Computed values

According to r²SCAN, Sc3Ni7Cu2 in R-3m has a reflectivity for light of wavelength 450 nm of 57 %, a reflectivity for light of wavelength 550 nm of 63 %, a reflectivity for light of wavelength 633 nm of 66 % and a reflectivity for light of wavelength 650 nm of 66 %.
At the r²SCAN level, hexagonal Pd2AuZn6 in P-62m shows a reflectivity for light of wavelength 450 nm of 51 %, a reflectivity for light of wavelength 550 nm of 65 %, a reflectivity for light of wavelength 633 nm of 79 % and a reflectivity for light of wavelength 650 nm of 82 %.
At the r²SCAN level, tetragonal Nb2CuZn in P4/mmm shows a reflectivity for light of wavelength 450 nm of 56 %, a reflectivity for light of wavelength 550 nm of 49 %, a reflectivity for light of wavelength 633 nm of 50 % and a reflectivity for light of wavelength 650 nm of 50 %.
According to r²SCAN, orthorhombic Ru2PdAl3 in Cmmm has a reflectivity for light of wavelength 450 nm of 46 %, a reflectivity for light of wavelength 550 nm of 48 %, a reflectivity for light of wavelength 633 nm of 48 % and a reflectivity for light of wavelength 650 nm of 48 %.
At the r²SCAN level, CaPtAuAl5 in Imm2 shows a reflectivity for light of wavelength 450 nm of 58 %, a reflectivity for light of wavelength 550 nm of 58 %, a reflectivity for light of wavelength 633 nm of 55 % and a reflectivity for light of wavelength 650 nm of 55 %.
At the r²SCAN+rVV10 level, Y3SbTe2 in P-3m1 shows a reflectivity for light of wavelength 450 nm of 28 %, a reflectivity for light of wavelength 550 nm of 25 %, a reflectivity for light of wavelength 633 nm of 19 % and a reflectivity for light of wavelength 650 nm of 18 %.
At the r²SCAN level, tetragonal Zr2Pt9Cu in P4/mmm shows a reflectivity for light of wavelength 450 nm of 60 %, a reflectivity for light of wavelength 550 nm of 61 %, a reflectivity for light of wavelength 633 nm of 61 % and a reflectivity for light of wavelength 650 nm of 62 %.
According to r²SCAN, tetragonal Y2Ni4CuGa3 in P-4m2 has a reflectivity for light of wavelength 450 nm of 57 %, a reflectivity for light of wavelength 550 nm of 57 %, a reflectivity for light of wavelength 633 nm of 58 % and a reflectivity for light of wavelength 650 nm of 59 %.
At the r²SCAN level, tetragonal CaCrCuAs2 in I-4m2 shows a reflectivity for light of wavelength 450 nm of 35 %, a reflectivity for light of wavelength 550 nm of 34 %, a reflectivity for light of wavelength 633 nm of 34 % and a reflectivity for light of wavelength 650 nm of 34 %.
At the r²SCAN level, orthorhombic Zr4AsP2 in Cmcm shows a reflectivity for light of wavelength 450 nm of 42 %, a reflectivity for light of wavelength 550 nm of 48 %, a reflectivity for light of wavelength 633 nm of 52 % and a reflectivity for light of wavelength 650 nm of 53 %.
At the r²SCAN level, Ag15InGa4 in P4/mmm shows a reflectivity for light of wavelength 450 nm of 65 %, a reflectivity for light of wavelength 550 nm of 89 %, a reflectivity for light of wavelength 633 nm of 90 % and a reflectivity for light of wavelength 650 nm of 90 %.
At the r²SCAN level, TbGa3 in Pm-3m shows a reflectivity for light of wavelength 450 nm of 72 %, a reflectivity for light of wavelength 550 nm of 71 %, a reflectivity for light of wavelength 633 nm of 69 % and a reflectivity for light of wavelength 650 nm of 69 %.
According to r²SCAN, tetragonal InGa2 in I4/mmm has a reflectivity for light of wavelength 450 nm of 92 %, a reflectivity for light of wavelength 550 nm of 91 %, a reflectivity for light of wavelength 633 nm of 91 % and a reflectivity for light of wavelength 650 nm of 91 %.
According to r²SCAN, tetragonal YAuGa3 in I-4m2 has a reflectivity for light of wavelength 450 nm of 61 %, a reflectivity for light of wavelength 550 nm of 57 %, a reflectivity for light of wavelength 633 nm of 54 % and a reflectivity for light of wavelength 650 nm of 55 %.
According to r²SCAN, Ce2MnN3 in Immm has a reflectivity for light of wavelength 450 nm of 38 %, a reflectivity for light of wavelength 550 nm of 40 %, a reflectivity for light of wavelength 633 nm of 39 % and a reflectivity for light of wavelength 650 nm of 38 %.
According to r²SCAN, cubic Cr4RuIr in F-43m has a reflectivity for light of wavelength 450 nm of 66 %, a reflectivity for light of wavelength 550 nm of 66 %, a reflectivity for light of wavelength 633 nm of 67 % and a reflectivity for light of wavelength 650 nm of 67 %.
At the r²SCAN level, BaAl2GeSi in P3m1 shows a reflectivity for light of wavelength 450 nm of 49 %, a reflectivity for light of wavelength 550 nm of 41 %, a reflectivity for light of wavelength 633 nm of 39 % and a reflectivity for light of wavelength 650 nm of 39 %.
According to r²SCAN, tetragonal Ca2AuZn7 in P-4m2 has a reflectivity for light of wavelength 450 nm of 69 %, a reflectivity for light of wavelength 550 nm of 82 %, a reflectivity for light of wavelength 633 nm of 83 % and a reflectivity for light of wavelength 650 nm of 82 %.
At the r²SCAN level, monoclinic Sr2Ni2In in C2/c shows a reflectivity for light of wavelength 450 nm of 52 %, a reflectivity for light of wavelength 550 nm of 55 %, a reflectivity for light of wavelength 633 nm of 59 % and a reflectivity for light of wavelength 650 nm of 60 %.
According to r²SCAN, tetragonal Ca2Zn7Ga in P-4m2 has a reflectivity for light of wavelength 450 nm of 61 %, a reflectivity for light of wavelength 550 nm of 74 %, a reflectivity for light of wavelength 633 nm of 71 % and a reflectivity for light of wavelength 650 nm of 72 %.
At the r²SCAN level, orthorhombic Sr3IrGe3 in Cmcm shows a reflectivity for light of wavelength 450 nm of 41 %, a reflectivity for light of wavelength 550 nm of 45 %, a reflectivity for light of wavelength 633 nm of 45 % and a reflectivity for light of wavelength 650 nm of 44 %.
According to r²SCAN, cubic YMgIrPd in F-43m has a reflectivity for light of wavelength 450 nm of 50 %, a reflectivity for light of wavelength 550 nm of 60 %, a reflectivity for light of wavelength 633 nm of 67 % and a reflectivity for light of wavelength 650 nm of 69 %.
According to r²SCAN, Y2CrAgC in P4/mmm has a reflectivity for light of wavelength 450 nm of 42 %, a reflectivity for light of wavelength 550 nm of 39 %, a reflectivity for light of wavelength 633 nm of 41 % and a reflectivity for light of wavelength 650 nm of 42 %.
At the r²SCAN level, ZrCuZn3 in P21/m shows a reflectivity for light of wavelength 450 nm of 47 %, a reflectivity for light of wavelength 550 nm of 49 %, a reflectivity for light of wavelength 633 nm of 54 % and a reflectivity for light of wavelength 650 nm of 55 %.
According to r²SCAN, orthorhombic Sr6AgIn5 in Cmmm has a reflectivity for light of wavelength 450 nm of 58 %, a reflectivity for light of wavelength 550 nm of 59 %, a reflectivity for light of wavelength 633 nm of 60 % and a reflectivity for light of wavelength 650 nm of 60 %.
At the r²SCAN level, orthorhombic BaCa2Pd in Cmcm shows a reflectivity for light of wavelength 450 nm of 47 %, a reflectivity for light of wavelength 550 nm of 57 %, a reflectivity for light of wavelength 633 nm of 60 % and a reflectivity for light of wavelength 650 nm of 60 %.
According to r²SCAN, tetragonal Sr2Ni3RhSb4 in P-4m2 has a reflectivity for light of wavelength 450 nm of 35 %, a reflectivity for light of wavelength 550 nm of 42 %, a reflectivity for light of wavelength 633 nm of 50 % and a reflectivity for light of wavelength 650 nm of 51 %.
At the r²SCAN+rVV10 level, rhombohedral Ba2PdCu in R3m shows a reflectivity for light of wavelength 450 nm of 41 %, a reflectivity for light of wavelength 550 nm of 38 %, a reflectivity for light of wavelength 633 nm of 44 % and a reflectivity for light of wavelength 650 nm of 44 %.
According to r²SCAN, tetragonal Ti2AlSi2 in P4/mbm has a reflectivity for light of wavelength 450 nm of 51 %, a reflectivity for light of wavelength 550 nm of 55 %, a reflectivity for light of wavelength 633 nm of 52 % and a reflectivity for light of wavelength 650 nm of 52 %.
According to r²SCAN, trigonal Y3SbS2 in P-3m1 has a reflectivity for light of wavelength 450 nm of 22 %, a reflectivity for light of wavelength 550 nm of 33 %, a reflectivity for light of wavelength 633 nm of 45 % and a reflectivity for light of wavelength 650 nm of 46 %.
According to r²SCAN, cubic Sc6BBi2 in Fm-3m has a reflectivity for light of wavelength 450 nm of 42 %, a reflectivity for light of wavelength 550 nm of 50 %, a reflectivity for light of wavelength 633 nm of 49 % and a reflectivity for light of wavelength 650 nm of 48 %.
At the r²SCAN level, ScPtP in P21/m shows a reflectivity for light of wavelength 450 nm of 48 %, a reflectivity for light of wavelength 550 nm of 49 %, a reflectivity for light of wavelength 633 nm of 48 % and a reflectivity for light of wavelength 650 nm of 47 %.